First-principles data

With HSE06, we obtain for GeS in P3m1 a calculated band gap of 0.76 eV. In experiments on GeS (Pnma), the band gap is 1.7 eV (approximate value).
With PBEsol, we obtain for Cr3CoSn2 in P4mm a volume of 14.3 Å³ per atom.
With N12, we obtain for the cadmium tantalum oxide CdTa2O6 in Imm2 a hole mass (harmonic mean over directions) of 2.052 m_e.
Calculations on the lanthanum ruthenium arsenide LaRuAs2 in R-3m with PBEsol yield an elastic constant C13 of 81.35 GPa, an elastic constant C33 of 144.5 GPa, an elastic constant C44 of 63.46 GPa, a Drude plasma energy (mean over directions) of 4.026 eV, a Drude plasma energy (in the basal plane) of 4.237 eV and a Drude plasma energy (along c) of 3.567 eV.
Calculations on hexagonal-diamond Ge in P63/mmc ((0001) biaxial strain, ε_∥ = +2.4%, ε_⊥ = 0) with r²SCAN yield a mean distance to the nearest neighbour of 2.485 Å, a shortest distance from Ge to its first shell of neighbours of 2.485 Å and a longest distance from Ge to its first shell of neighbours of 2.498 Å.
With HSE06, we obtain for intermetallic Ta5Ni in C2/m a volume of 16.9 Å³ per atom.
With PBEsol, we obtain for MgHf2Sn in P4/mmm a bulk modulus of 99 GPa.
Calculations on the potassium indium chloride K3InCl6 in R-3 with PET-OMAD-S (machine-learned potential) yield a shear modulus (Hill average) of 5.68 GPa, a Young's modulus (Hill average) of 15.25 GPa, an elastic constant C11 of 27.76 GPa, an elastic constant C12 of 15.62 GPa, an elastic constant C13 of 10.35 GPa and an elastic constant C33 of 20.86 GPa.
Calculations on intermetallic Ti2IrNi3 in R-3m with r²SCAN yield a formation energy of -0.46 eV per atom.
With LDA, we obtain for Ba2YTaO6 in C2/m an electron effective mass of 0.64 electron masses.
Calculations on intermetallic VNi in P21/m (under uniaxial strain of +0.8% in the [010] direction) with r²SCAN yield a lowest optical phonon at the zone centre (negative if imaginary) of 133.8 cm⁻¹.
With r2SCAN+rVV10, we obtain for intermetallic TiAg2In4 in P4/mmm a density of states within about 0.2 eV of the Fermi level of 0.386 states/eV per atom.
Calculations on intermetallic Ta2Zr3 in Fmmm (cell parameters taken from Ta2Nb3) with MACE-MPA-0 (machine-learned potential) (remark: without LO-TO splitting) yield a highest zone-center phonon of 173 cm⁻¹.
With PBEsol, we obtain for ZrTi3Si2Ge2 in Pm (remark: without LO-TO splitting) a highest zone-center phonon of 397 cm⁻¹.
Calculations on the indium gallium antimonide InGa6Sb7 in I-4m2 with PBEsol (remark: without LO-TO splitting) yield a highest zone-center phonon of 221 cm⁻¹.
With PBEsol, we obtain for NaAsF6 in R-3 a bulk modulus of 9 GPa.
Calculations on intermetallic Hf2Au3Rh in P4mm with OFR2 yield a density of states within about 0.2 eV of the Fermi level of 0.445 states/eV per atom.
Calculations on the indium aluminum phosphide In2AlP3 in Cmc21 with optB88-vdW yield a calculated smallest direct gap of 1.522 eV.
Calculations on the platinum sulfide PtS in P42/m (under uniaxial strain of -1.5% in the [110] direction) with TPSSh yield a calculated smallest direct gap of 1.031 eV. As measured, unstrained PtS (P42/mmc) has a band gap of 0.64 eV (thermal gap).
Calculations on the iron aluminum gallium silicide Fe6AlGaSi4 in I4/mmm with PBEsol yield a volume of 10.6 Å³ per atom.
With PET-OMAD-S (machine-learned potential), we obtain for intermetallic IrCu2Al4 in Cmmm a bulk modulus of 134 GPa.
With AM05, we obtain for the magnesium lead tin sulfide MgPb2SnS4 in C2/m (cell parameters taken from MgPb2SnSe4) a calculated band gap of 0.74 eV.
Calculations on rock-salt CdO ((001)-plane biaxial strain: -1.6%) with WC yield a density of states within about 0.2 eV of the Fermi level of 0.152 states/eV per atom and a mean Fermi velocity of 2.380 10⁵ m/s.
Calculations on CuAl2-type AgIn2 (at a pressure of 0.5 GPa) with PBEsol yield a density of states within about 0.2 eV of the Fermi level of 0.389 states/eV per atom.
Calculations on the barium gallium oxide BaGa2O4 in I41/a with HISS+SOC yield a calculated band gap of 4.12 eV.
Calculations on Rb2Mg2AsBi in P4mm with PBEsol yield an elastic Debye temperature of 190.2 K.
With r²SCAN, we obtain for Cu2NiSiS3Te in Cm a lowest optical phonon at the zone centre (negative if imaginary) of 78.81 cm⁻¹.
With TASK, we obtain for the cobalt gallium selenide CoGa2Se4 in I-42m ((001)-plane biaxial strain: -0.75%) a magnetic moment of 0.00 μB per atom.
Calculations on intermetallic Ta2PtPd in Amm2 (cell parameters taken from Zr2PtPd) with HSE06 yield a calculated band gap of 0.00 eV.
Calculations on the cesium lithium iridium bromide Cs2LiIrBr6 in P-3m1 with PET-OMat-S (machine-learned potential) (remark: without LO-TO splitting) yield a highest zone-center phonon of 243 cm⁻¹.
Calculations on Tl2ZrCl4I2 in C2/m with rSCAN yield a hole mass (harmonic mean over directions) of 0.797 m_e.
Calculations on SnSiGe2 in P-4m2 with LDA yield a volume of 24.4 Å³ per atom.